First-principles data

| compound | symmetry | case | experiment | theory | remark | result |
|---|---|---|---|---|---|---|
| Sc4In3N7 | I4mm | - | - | HSE06 | - | calculated minimum direct band gap 1.434 eV |
| B4SbAsP2 | Pm | under +1.5% shear between [010] and [001] | - | TASK | - | calculated minimum direct band gap 0.888 eV |
| B2PAs | P3m1 | biaxially strained by +2.4% in the (0001) plane, cell otherwise fixed | - | HSE06@PBE | - | calculated minimum direct band gap 2.811 eV |
| SrGe2I6 | C2/m | -2% equibiaxial strain in (001) | - | mBEEF | - | calculated minimum direct band gap 2.781 eV |
| KBa2O6I | R-3 | +0.8% uniaxial strain along [11-20] | - | HLE16 | doubtful: the cells may differ in a second way, such as a distortion that only some of them made, so their differences needn't come from the stated change | calculated minimum direct band gap 3.619 eV |
| Ca2ZnO3 | P-3m1 | - | - | evGW0@r²SCAN | - | calculated minimum direct band gap 5.427 eV |
| ZnTiO3 | I4/mcm | - | ZnTiO3 (R-3): band gap 3.1 eV | HSE06 | - | calculated minimum direct band gap 3.141 eV |
| Ge2N2O | Imm2 | biaxially strained by +2% in the (100) plane, cell otherwise fixed | - | HSE06@PBE | - | calculated minimum direct band gap 4.112 eV |
| C5H11NO2 | P21/c | at 4 GPa | - | HSE06+D3(BJ) | - | calculated minimum direct band gap 7.520 eV; hole effective mass (harmonic mean over directions) 3.342 m_e |
| Pb3Cd2Se5 | R-3m | under uniaxial strain of +2% in the [11-20] direction, other dimensions fixed | - | HSE06 | - | calculated minimum direct band gap 0.981 eV; E_strain 2.523 meV per atom; uniaxial stress (tension positive) 1.626 GPa |
| MgAl2SnO6 | P-3m1 | - | - | LDA | - | calculated minimum direct band gap 0.263 eV |
| K3AuSn4 | Pmmn | at 3 GPa | - | SCAN+rVV10 | - | calculated minimum direct band gap 0.454 eV |
| C18H16Cl2N4O2Te2 | P-1 | - | - | PBE0 | - | calculated minimum direct band gap 3.131 eV |
| Mg2AlNbO6 | Fm-3m | - | - | BEEF-vdW | - | calculated minimum direct band gap 1.674 eV |
| BaMg2Si2O7 | C2/c | uniaxial strain ε = -1% along [100] | - | HSE06 | - | calculated minimum direct band gap 6.603 eV |
| C6H18AlCl3N2 | Pnma | uniaxial strain ε = +1% along [100] | - | HSE06+D3 | - | calculated minimum direct band gap 7.422 eV; E_strain -0.012 meV per atom; uniaxial stress (tension positive) 0.055 GPa |